Simulation summary

crystal & system & theory & remark & result \\
\hline
Pca2_1 Hf$_{0.5}$Zr$_{0.5}$O$_2$(001) ferroelectric capacitor with CoAl(110) top and bottom electrodes in short circuit & 8 cation planes thick, ordered alloy, CsCl-type CoAl strained to fit the film, abrupt single-domain model, polarization counted from cubic fluorite, polarized from bottom to top, with one O vacancy in the outermost layer at the top interface, one per 79 Å², neutral cell, planes counted from the interface that the polarization points away from & r2SCAN+rVV10 & not checked against measurements; the electrode is strained by up to 6.9%; the defect may be spread over several sites & defect-induced band shift relative to the Fermi level in cation plane 7 -0.32 eV; defect-induced band shift relative to the Fermi level in cation plane 8 -0.11 eV \\
amorphous In-Ga oxide (In:Ga = 2:1) & In atom (with a share of the trapped electrons; neighbours O at 2.13, 2.19 and 2.40 Å; nearest metal In at 3.12 Å; 4.07 Å from the defect) at an O vacancy holding one H (charge -1; as H on metal; the missing O was bonded to 4 In; nearest metals In at 2.0 Å, In at 2.2 Å, In at 2.4 Å, In at 2.6 Å and Ga at 3.4 Å) & r2SCAN ΔSCF & not checked against measurements; a learned potential made the glass; it may ionize in a larger cell; metals trap two of the electrons, and in HSE06 such forms are almost never as stable as charge +1; includes a lasting rearrangement of the glass; without the cell's charged background, about 0.2 eV higher per unit of positive charge & core-level In 3d binding-energy shift (relative to its element's mean in the defect-free film) -0.66 eV \\
nonpolar Pbcn phase of HfO$_2$ with 3.12% cation-site Al and 1.56% anion-site H substitution & stress-free, Hf$_{31}$AlO$_{63}$H SQS supercell, one configuration & r2SCAN+rVV10 & - & effective coordination number of Al 5.0; mean bond length of Al 1.895 Å; effective coordination number of Hf 5.8; mean bond length of Hf 2.079 Å; effective coordination number of O 2.9; mean bond length of O 2.072 Å \\
single In adatom on the Rh(110) surface & - & transition-state theory on RPBE with PBEsol's prefactor & the same calculation in r2SCAN+rVV10 missed its lab check on barriers; the prefactor is assumed, and may be tenfold off & rate per path of exchange with a surface atom (25 °C) 0.10 s⁻¹; rate per path of exchange with a surface atom (100 °C) 46 s⁻¹; rate per path of exchange with a surface atom (250 °C) 50000 s⁻¹; rate per path of exchange with a surface atom (400 °C) 2.4e+06 s⁻¹ \\